DFT results

HCOOH(ads) → CHOH(ads) + O(ads) on MeCp-covered Ir(111) (1.9 MeCp/nm²), 1.61 nm² cell / RPBE//rev-vdW-DF2 (remark: not checked against measurements) / surface reaction energy ΔE, each adsorbate in its own cell: 0.37 eV